Calculated properties

## NaCaIrH6 (space group No. 216), neutral iridium vacancy defect (VIr), 72-atom supercell, referenced to the pure elements
r²SCAN+D3(BJ)-ATM results
defect formation enthalpy ΔHf: 9.41 eV

## YZrZn2, film, in (110) orientation,, around 7 Å in thickness, indices relative to the ordered structure's axes, outermost Y exchanged for La
PBEsol results
average DOS within approximately ±0.2 eV of the Fermi level: 1.107 states/eV per atom

## Cs5CuAs2 (space group No. 166), (10-10)-oriented surface, 5.3 Å thin film
PBEsol results
calculated Eg: 0.00 eV

## Ca3Zn9In2Ga (space group No. 42)
r2SCAN results
remark: doubtful: the cell and its end members may not have kept one structure
excess enthalpy over a mechanical mixture of I4mm CaZn3Ga and I4mm CaZn3In: -0.177 meV per atom

## Th4PNAs2O2 (space group Pm)
HSE06 results
effective mass of electrons: 0.58 m_e

## β-Lu2Si2O7, lutetium-site cadmium (CdLu), 1 in every 6 substituted
r²SCAN+D3(BJ) results
ΔE_sub: 8.85 eV

## HfSn4SSe9, tin-site aluminum (AlSn) (site 2 of 4) in a sheet, 12.5% Al substitution
r²SCAN+rVV10 results
remark: doubtful
work function φ: 6.30 eV

## Y3O4Cl (space group Cmcm), neutral Cl vacancy, 32-atom cell
vdW-DF-C09 results
remark: doubtful: the run may have ended in a false, metastable or unconverged electronic or spin state
cell spin magnetic moment: 0.000 Bohr magnetons
largest on-site spin moment: 0.000 Bohr magnetons